Within r2SCAN on HSE06 geometries, the Cr(La) defect in A-lanthanum sesquioxide (charge +1, spin 1, about C3v symmetry, nucleus: Cr with 4 O at 1.77 to 1.82 Å, part of the defect and with the most spin) (remark: transition-metal guests' couplings missed their lab check; the orbital term is left out, and may be large; in a test radical the isotropic part was over 25% off the all-electron value) is found to have an anisotropic hyperfine constant b of ⁵³Cr (A∥ = a + 2b) of -10.8 MHz.